| crystal | case | functional | remark | electronic spin-state splitting E_quintet − E_triplet [eV] |
|---|---|---|---|---|
| gaseous Mo(NtBu)Me⁻ | triplet, anion of: (tert-butylimido)(methyl)molybdenum | ωB97M-V//ωB97X-D3(BJ) | - | 0.44 |
| gaseous Mo(allyl)(CO)⁻ | triplet, anion of: (allyl)(carbonyl)molybdenum | PBE0-D3(BJ)//ωB97X-D3(BJ) | a ground state's spin is unsure | 0.04 |
| gaseous Mo(NtBu)H⁻ | triplet, anion of: (tert-butylimido)hydridomolybdenum | ωB97M-V//ωB97X-D3(BJ) | a ground state's spin is unsure | 0.22 |
| gaseous MoF2(OH)⁻ | triplet, anion of: difluoro(hydroxo)molybdenum | PBE0-D3(BJ)//ωB97X-D3(BJ) | a ground state's spin is unsure | -0.08 |
| gaseous MoCp(CO)2⁺ | triplet, cation of: dicarbonyl(cyclopentadienyl)molybdenum | PBE0-D3(BJ)//ωB97X-D3(BJ) | a ground state's spin is unsure | 0.51 |
| gaseous OsCp⁻ | triplet, anion of: (cyclopentadienyl)osmium | ωB97M-V//ωB97X-D3(BJ) | a ground state's spin is unsure | 0.10 |
| gaseous MoO(OH)⁻ | triplet, anion of: hydroxooxomolybdenum | B2GP-PLYP-D3(BJ)//ωB97X-D3(BJ) | - | 0.50 |
| gaseous Mo(iPrCp)⁺ | triplet, rearranged, cation of: (isopropylcyclopentadienyl)molybdenum | B2GP-PLYP-D3(BJ)//ωB97X-D3(BJ) | - | 0.34 |
| gaseous Mo(O)Me⁻ | triplet, anion of: methyloxomolybdenum | B2GP-PLYP-D3(BJ)//ωB97X-D3(BJ) | a ground state's spin is unsure; spin-contaminated | 0.10 |
| gaseous RuClBr2⁺ | triplet, cation of: dibromochlororuthenium | ωB97M-V//ωB97X-D3(BJ) | a ground state's spin is unsure | 0.10 |
| gaseous Ta(NEtMe) | name: (ethylmethylamido)tantalum | B2GP-PLYP-D3(BJ)//ωB97X-D3(BJ) | spin-contaminated | 0.47 |
| gaseous TaMe2⁻ | triplet, anion of: dimethyltantalum | PBE0-D3(BJ)//ωB97X-D3(BJ) | a ground state's spin is unsure | 0.20 |